When the reaction Ti(NMe2)4 → C8H23N4Ti* + H* (by C-H scission; Ti(NMe2)4 = tetrakis(dimethylamido)titanium) at a full inhibitor layer of aniline (bound by aniline → C6H6N* + ½ H2; 1.9 per nm²), less one molecule per cell, on bare Ru(0001) (1.57 nm² cell, gas at 10 Pa) is calculated with transition-state theory on rev-vdW-DF2//r2SCAN+rVV10 (remark: not checked against measurements; with estimated vibrations), the Arrhenius parameter E_a for the rate constant from the adsorbed state at 250 °C is 0.42 eV, the log10 of the rate constant from the adsorbed state in s⁻¹ at 250 °C is 9.0, the log10 of the back-reaction rate constant in s⁻¹ at 250 °C is 3.7 and the log10 of the reaction probability per surface collision at 250 °C is 0.0.
We ran r2SCAN+rVV10 on HfCp2Me2 adsorbed on Mo(110), with half a layer of O in threefold hollows (2×1) (molecular adsorbate, areal density 0.89 nm⁻²) (remark: at best metastable, as a reacted form is lower in r2SCAN+rVV10) and found that its energy cost of deforming the surface to its adsorbed geometry is 0.15 eV, its ΔE_def of the adsorbate is 1.34 eV, its interaction energy of adsorbate and substrate frozen in their adsorbed geometries is -2.87 eV and its non-local dispersion part of the adsorption energy is -0.78 eV.
We ran r2SCAN+rVV10//rev-vdW-DF2 on SiH3Br* → SiH2Br* + H* on the Si-terminated NbSi2(10-12) surface (remark: not checked against measurements) and found that its ΔE_rxn (species adsorbed separately) is -0.64 eV.
When the gas-phase ion-pair formation e⁻ + SnMe3(dmae) → SnMe3⁻ + dmae⁺ (rearranged) + e⁻ (dmae: 2-dimethylaminoethoxo) is calculated with B2GP-PLYP-D3(BJ)//ωB97X-D3(BJ) (remark: not checked against measurements), the thermochemical reaction threshold ΔE(0 K) is 6.89 eV.
When a regular C-C bond with added F near the interface of SiO2 on the polar faces of 4H-SiC (model 4) (depth 1.1 Å in the 4H-SiC, SiO2 on Si-face (0001), interface 1) is calculated with HISS (remark: one site in one model; a metastable level in HSE06; the passivant doesn't stay bonded at the defect; the defect moves or rebonds away from this site; the same calculation in HSE06 missed its lab check), the defect level (+1/0) above E_V of 4H-SiC is 1.67 eV and the defect level (0/-1) above E_V of 4H-SiC is 1.18 eV.
We ran HISS on Pt replacing Ga in alpha-gallium nitride (total magnetic moment 1 μB for q = +2 and 2 μB for q = +1) (remark: such barriers missed their lab check, and real ones can be far lower) and found that its classical h⁺ capture barrier (CCD curve crossing, q_initial = +1) is 0.00 eV and its Marcus barrier for hole capture in charge state +1 is 0.00 eV.
We ran r2SCAN-D4//ωB97X-D3(BJ) on the gas-phase dissociative ionization e⁻ + SiCl(OMe) → SiCl⁺ + OCH3 + 2 e⁻ (remark: not checked against measurements) and found that its thermochemical reaction threshold ΔE(0 K) is 12.03 eV.
When AlMe3 adsorbed on GaAs(100)-(2×2), ending in As-S pairs (coverage 0.78 per nm², intact) is calculated with r2SCAN+rVV10 (remark: at best metastable, as a reacted form is lower in r2SCAN+rVV10), the shortest bond from adsorbate Al to surface S is 2.56 Å and the largest-magnitude change in Al-C bond length on adsorption (signed) is 0.029 Å.
We ran DD-RSH-CAM on K replacing Al in alpha-alumina (space group No. 167) and found that its nearest-neighbour distance d_NN of K (neighbour: O), charge 0 is 2.15 Å, its displacement of K from the lattice site in charge state 0 is 0.53 Å, its nearest-neighbour distance d_NN of K (neighbour: O), charge -1 is 2.12 Å, its displacement of K from the lattice site in charge state -1 is 0.52 Å, its nearest-neighbour distance d_NN of K (neighbour: O), charge -2 is 2.14 Å and its displacement of K from the lattice site in charge state -2 is 0.47 Å.
When a substitutional Y impurity in c-silicon (off-centre Y configuration with q = +1, phonon–electron scattering omitted) is calculated with HSE06 (partly with r2SCAN force constants) + T-matrix and Boltzmann transport (remark: the same calculation in r2SCAN missed its lab check on dopants that give free carriers; rough, as its electronic state depends on the k-points), the defect density threshold for 10% suppression of κ_ph at T = 300 K is 1.8e+18 cm^-3 and the defect density threshold for 50% suppression of κ_ph at T = 300 K is 3.4e+19 cm^-3.
When H2O adsorbed on Al/Co-terminated CoAl(110) is calculated with rev-vdW-DF2 (remark: this method missed its lab check on binding energies), the ΔG_ads (harmonic approximation, 200 °C, 10 Pa) is 0.61 eV, the ΔG_ads (harmonic approximation, 300 °C, 10 Pa) is 0.82 eV and the ΔG_ads (harmonic approximation, 400 °C, 10 Pa) is 1.02 eV.
When the reaction HF(g) → HF(surface, split or whole) on previously adsorbate-free (110) face of rutile-structure TiO2 loaded with 7.8 HF per square nanometer (in-plane supercell area: 1.15 nm2) is calculated with RPBE//r2SCAN+rVV10 (remark: not checked against measurements; a rebuilt layer, which a real surface needn't reach; sensitive to the slab's thickness), the mean energy of reaction for building up this coverage from zero is -0.63 eV and the average reaction energy from 5.2 per nm² to this coverage is -0.22 eV.
We ran rev-vdW-DF2 on the reaction cyclo[CH2CH2CH2CH2CH2CH2CHCH]* → cyclo[CH2CH2CH2CHCH2CH2CHCH]* + H* on Si-terminated PtSi(011) (axes b < a < c) and found that its C-H separation at the saddle point for the dissociating bond is 1.87 Å, its ν_imag of the transition state (magnitude, slab frozen) is 443 cm⁻¹, its net QTAIM charge on the adsorbate in the transition state is -1.00 e and its ΔE_ZPE‡ for the forward reaction is -0.21 eV.
When an O atom (bonded to 2 In, 1 Ga and 1 Zn; 3.56 Å from the defect) at interstitial H (charge -1; as a hydroxyl; nearest metals Zn at 2.4 Å, In at 2.7 Å, In at 2.8 Å, Zn at 2.9 Å and In at 2.9 Å) in low-density amorphous InGaZnO4 (4.75 g/cm³) is calculated with HSE06 on r2SCAN geometries (remark: such values missed their lab check; a learned potential made the glass; metals trap two of the electrons, and in HSE06 such forms are almost never as stable as charge +1; includes a lasting rearrangement of the glass), the C_Q (e²qQ/h) of ¹⁷O is 4.28 MHz.
We ran rev-vdW-DF2 on CCO(ads) on CO-precovered Ir(111) with a CO areal density of 3.9 × 10^14 cm⁻² (periodic surface cell of 1.03 square nanometres) (remark: this method missed its lab check on clean surfaces) and found that its formation energy (gas-phase references: CH4, H2O, H2) is 2.89 eV and its weakening of adsorption relative to the clean surface (positive if weaker) is 0.17 eV.
When the gas-phase dissociative electron attachment e⁻ + GaF3(NCMe) → GaF2(NCMe)⁻ (as loosely held pieces) + F (NCMe: acetonitrile) is calculated with B2GP-PLYP-D3(BJ)//ωB97X-D3(BJ) (remark: not checked against measurements), the thermochemical reaction threshold ΔE(0 K) is 2.86 eV.